{"formula": "Ag4CdGe2S7", "sg": "Cc", "case": "Bi substituting for Ge (site 1 of 2), 1 in 4", "xc": "r²SCAN+rVV10", "ΔE_sub [eV]": 1.34}
{"formula": "SiO₂", "sg": "No. 4", "case": "palladium substitutional on silicon (site 2 of 2), 1 out of 16", "xc": "GGA-PBEsol", "mean dopant-site bond length (CN = 4) [Å]": 1.903, "change in cell volume per atom [%]": -1.573}
{"formula": "Y2PdGe", "sg": "Amm2", "case": "(010) surface, 3.9 Å film", "xc": "r²SCAN", "surface energy [J m-2]": 1.33}
{"formula": "BaSrScBiO6", "sg": "R3", "xc": "SOGGA", "CBM effective mass [m_e]": 0.60}
{"formula": "YHBrI", "sg": "No. 160", "xc": "TASK", "computed E_g [eV]": 4.30}
{"formula": "AuFr₄Br₃", "sg": "No. 65", "case": "neutral bromine-on-gold antisite, 32-atom supercell, referenced to the pure elements", "xc": "SCAN+rVV10", "remark": "doubtful: it includes the strain energy of another functional's geometry", "formation energy [eV]": -3.62}
{"formula": "V₃Ca₂O₈", "sg": "No. 12", "xc": "r²SCAN+rVV10", "remark": "doubtful: it includes the strain energy of another functional's geometry", "ΔH_f [eV/atom]": -2.97}
{"formula": "Ga₂BAs₂Sb(100)", "sg": "No. 44", "case": "7.8 Å thick film", "xc": "HSEsol+SOC", "remark": "doubtful: it includes the strain energy of another functional's geometry", "surface energy [J m-2]": 0.81}
{"formula": "Ni₂Ba₃O₆(101)", "sg": "No. 139", "case": "3.8 Å thick film", "xc": "BEEF-vdW", "work function φ [eV]": 4.06}
{"formula": "HfSrO₃", "sg": "No. 127", "xc": "HSE", "median of the energy distribution of optical transitions [eV]": 9.825}
{"formula": "Te2As2Se", "sg": "R-3m", "xc": "PET-MAD-S 1.6+D3(BJ) (machine-learned potential)", "mean atomic volume [Å³ per atom]": 26.6}
{"formula": "Fe2CoAl", "sg": "F-43m", "case": "Ga substituting for Al, 1 in 8", "xc": "GGA-PBEsol", "lattice constant a [Å]": 5.628, "mean dopant-site bond length (CN = 8) [Å]": 2.439, "change in cell volume per atom [%]": 0.081}
{"formula": "Mg2GeO4", "sg": "Fd-3m", "case": "P substituting for O, 1 in 32", "xc": "BLYP", "total spin magnetic moment of the cell [μ_B]": 0.999, "highest spin moment of any atom [μ_B]": 0.360}
{"formula": "GeSb2SeTe3", "sg": "Pm", "case": "P substituting for Se (3-fold site), 1 in 4", "xc": "r²SCAN+rVV10", "lattice constant a [Å]": 7.199, "unit-cell edge length b [Å]": 4.145, "cell parameter along the c axis [Å]": 13.91, "mean dopant-site bond length (CN = 3) [Å]": 2.483, "change in cell volume per atom [%]": -2.435}
{"formula": "Al₄GaPSb₄", "sg": "No. 8", "case": "neutral aluminum-on-antimony antisite (next to 3 Al and 1 Ga), 30 atoms/cell", "xc": "GGA-PBEsol", "computed HOMO-LUMO gap [eV]": 0.000}
{"formula": "MgAl3Sc2Cd2", "sg": "Immm", "xc": "LDA", "remark": "doubtful: it includes the strain energy of another functional's geometry", "Mg₂ScCd–Al₂ScCd mixing energy (I4/mmm endmembers as reference) [meV/atom]": 12.20}
{"formula": "ordered Ta₀.₇₅Nb₀.₂₅S₂", "sg": "No. 44", "xc": "rev-vdW-DF2", "mean atomic volume [Å³ per atom]": 19.0}
{"formula": "SrLaIr2Ga2", "sg": "P-3m1", "xc": "r²SCAN+rVV10+SOC", "remark": "doubtful: it includes the strain energy of another functional's geometry", "ΔH_f [eV/atom]": -0.66}
{"formula": "CsBr2", "sg": "C2/m", "xc": "HSE", "Hill-averaged shear modulus G_H [GPa]": 2.53, "E_Hill [GPa]": 6.90, "polycrystalline Poisson's ratio ν (Hill average)": 0.364, "polycrystalline P-wave velocity [km/s]": 1.877, "transverse acoustic velocity v_T in polycrystalline form [km/s]": 0.868, "Debye temperature derived from elastic moduli [K]": 79.95}
{"formula": "IrGeSe", "case": "(001) film, approximately 14 Å thick, indexed in the ordered unit cell, with Te on the outermost Se sites", "xc": "rev-vdW-DF2", "computed E_g [eV]": 0.00}
{"formula": "ZrCu₂S₃(001)", "sg": "No. 12", "case": "12.8 Å thick film", "xc": "HSE", "VBM depth below vacuum [eV]": 5.28}
{"formula": "Rh₂FeGe", "case": "(100) film, ~8 Å thick, indexed on the ordered crystal's axes", "xc": "GGA-PBEsol", "electronic density of states near the Fermi level (within about 0.2 eV) [states/eV per atom]": 0.896, "spin polarization near E_F [%]": -32.96, "highest spin moment of any atom [μ_B]": 3.229}
{"formula": "ordered In₀.₅Al₀.₅Se(010)", "sg": "No. 2", "case": "20.2 Å thick film", "xc": "HSE", "electron affinity (EA) [eV]": 4.01}
{"formula": "Al₃CuZr₃Ge₂", "sg": "No. 189", "xc": "GGA-PBEsol", "electronic density of states near the Fermi level (within about 0.4 eV) [states/eV per atom]": 0.373}